Simulation summary

With r2SCAN+rVV10//rev-vdW-DF2, we obtain for the elementary step CH₂NH* + * → CH₂* + NH* on Ru(0001) (remark: not checked against measurements) a reaction energy for separately adsorbed reactants and products of -1.04 eV.
Calculations on the reaction [C2H3O2]* + MoOF4 → F* + [C2H3O2]MoOF3 at a full inhibitor layer of acetic acid (bound by AcOH + OH* → C2H3O2* + H2O; 3.4 per nm²) on amorphous SiO₂ with 4.1 OH per 100 Å² of surface (lateral cell area: 1.45 nm²) with optB88-vdW//r2SCAN+rVV10 (remark: not checked against measurements; one patch of a glass that a learned potential made; the slab has a lower form) yield a ΔE, separated reactants → adsorbed products of -1.25 eV and a reaction energy including product desorption, relative to the separated reactants of -0.10 eV.
With r2SCAN+rVV10//rev-vdW-DF2, we obtain for the reaction MoO(OH)* → MoO* + OH* on Mo(110) (remark: this method puts whole depositions too far uphill) a reaction energy for separately adsorbed reactants and products of 0.10 eV.
With ωB97M-V//r2SCAN+rVV10 with a CCSD(T) cluster correction, we obtain for the reaction SiH2(g) + H* → SiH3* (insertion in a surface bond) at a surface Si atom on H-terminated Si(001)-(2×1) under +1.5% biaxial strain (2.44 nm² slab cell) (remark: not checked against measurements; a structure isn't fully relaxed) an energy change on going from the separated reactants to the product of -2.74 eV.